## C16H8Cl2N2O2S2 (space group P-1)
r2SCAN+rVV10 results
bulk modulus: 18 GPa

## orthorhombic Li₂CdP₄O₁₂ (space group Pnma)
r²SCAN results
distance to the next valence band: 0.00 eV

## tetragonal ZnGa₂ (space group I4/mmm)
r²SCAN results
mean Bader charge (Zn): 0.06 e
mean Bader charge (Ga): -0.03 e

## monoclinic InGa₂Sb₃ (space group Cc)
r2SCAN+rVV10 results
electron mass (at 3° from the normal to the ab plane): 0.026 m_e
electron mass (across that direction): 0.027 m_e